{"formula": "In4Al4P7As", "sg": "Pm", "case": "neutral Al vacancy (site 4 of 4), 32-atom cell, from the pure elements", "xc": "DFT-LDA", "remark": "doubtful: it includes the strain energy of another functional's geometry", "formation energy E_f [eV]": 4.6}
{"formula": "NbTi4ZrN6", "sg": "P3m1", "case": "point defect V_{Ti}⁰ (site 3 of 4), 48-atom cell, μi = μi(pure element)", "xc": "mBEEF", "remark": "doubtful: it includes the strain energy of another functional's geometry", "formation energy E_f [eV]": 2.7}
{"formula": "Al3Ga3P5Sb", "sg": "Cm", "case": "point defect V_{P}⁰ (site 2 of 5), 36-atom cell, μi = μi(pure element)", "xc": "PET-OMat-S (machine-learned potential)", "formation energy E_f [eV]": 3.6}
{"formula": "TaCs2Br6", "sg": "Fm-3m", "case": "point defect V_{Ta}⁰, 36-atom cell, μi = μi(pure element)", "xc": "r²SCAN", "formation energy E_f [eV]": 3.6}
{"formula": "Ba2RhNi", "sg": "R3m", "case": "neutral Ni-on-Rh antisite, 28-atom cell, from the pure elements", "xc": "r²SCAN+rVV10", "remark": "doubtful: it includes the strain energy of another functional's geometry", "formation energy E_f [eV]": 0.6}
{"formula": "Ca2AuGa", "sg": "P4/mmm", "case": "neutral Ga vacancy, 32-atom cell, from the pure elements", "xc": "SCAN+rVV10", "remark": "doubtful: it includes the strain energy of another functional's geometry", "formation energy E_f [eV]": 1.1}
{"formula": "Mg2GeO4", "sg": "Fddd", "case": "neutral Ge vacancy, 28-atom cell, from the pure elements", "xc": "SevenNet-0 (machine-learned potential)", "formation energy E_f [eV]": 10.2}
{"formula": "RuZr5", "sg": "P4/mmm", "case": "point defect V_{Ru}⁰, 24-atom supercell, Zr-rich conditions", "xc": "r²SCAN-L", "remark": "doubtful: it includes the strain energy of another functional's geometry", "formation energy E_f [eV]": 0.8}
{"formula": "WSn3Cd3O12", "sg": "R3", "case": "point defect V_{Cd}⁰, 38-atom cell, μi = μi(pure element)", "xc": "GGA-PBEsol", "formation energy E_f [eV]": 5.3}
{"formula": "α-Y2Si2O7", "sg": "P-1", "case": "neutral O vacancy (site 10 of 14), 44-atom cell, from the pure elements", "xc": "HSE", "formation energy E_f [eV]": 6.0}
{"formula": "ZnPd4La", "sg": "Cmmm", "case": "point defect V_{Zn}⁰, 36-atom cell, μi = μi(pure element)", "xc": "PET-OMat-S (machine-learned potential)", "formation energy E_f [eV]": 2.1}
{"formula": "YLaAsSb", "sg": "R3m", "case": "point defect As_{Sb}⁰, 28-atom cell, μi = μi(pure element)", "xc": "GGA-PBEsol", "formation energy E_f [eV]": -0.6}
{"formula": "AlCa2Sr", "sg": "P4/mmm", "case": "point defect V_{Al}⁰, 32-atom cell, μi = μi(pure element)", "xc": "BEEF-vdW", "remark": "doubtful: it includes the strain energy of another functional's geometry", "formation energy E_f [eV]": 0.6}
{"formula": "CrVO4-type PVO4", "sg": "Cmcm", "case": "point defect Vac_{V}⁰, 36-atom cell, μi = μi(pure element)", "xc": "r²SCAN", "remark": "not the ground state", "formation energy E_f [eV]": 6.5}
{"formula": "SnZnAu2Sr", "sg": "I-4m2", "case": "point defect Sn_{Au}⁰, 25-atom cell, μi = μi(pure element)", "xc": "r²SCAN", "formation energy E_f [eV]": 0.4}
{"formula": "Li4SSe", "sg": "P4/mmm", "case": "neutral S vacancy, 48-atom cell, from the pure elements", "xc": "rSCAN", "remark": "doubtful: it includes the strain energy of another functional's geometry", "formation energy E_f [eV]": 5.3}